| Crystal | Symmetry | Method | Result |
|---|---|---|---|
| Ba2NpS6Sr | P21/c, no. 14 | r²SCAN+rVV10 | spacing between the uppermost valence band and the next one of like spin 0.00 eV |
| La3Ni8Rh | R-3m, no. 166 | r2SCAN | 5d-projected electron count per La site in the occupied bands 2.5; mean energy of the filled lanthanum 5d states measured from the Fermi level -2.85 eV; 4f-projected electron count per La site in the occupied bands 0.3; mean energy of the filled lanthanum 4f states measured from the Fermi level -1.92 eV; 3d-projected electron count per Ni site in the occupied bands 8.8; mean energy of the filled nickel 3d states measured from the Fermi level -1.88 eV |
| Ba4Pt2CuZn | P-6m2 | r²SCAN+rVV10 | 5p-projected electron count per Ba site in the occupied bands 6.0; mean energy of the filled barium 5p states measured from the Fermi level -14.16 eV; 5d-projected electron count per Pt site in the occupied bands 9.5; mean energy of the filled platinum 5d states measured from the Fermi level -3.04 eV; 3d-projected electron count per Cu site in the occupied bands 9.8; mean energy of the filled copper 3d states measured from the Fermi level -2.77 eV |
| CaNi | Pnma | r2SCAN | average volume per atom 22 Å^3/atom |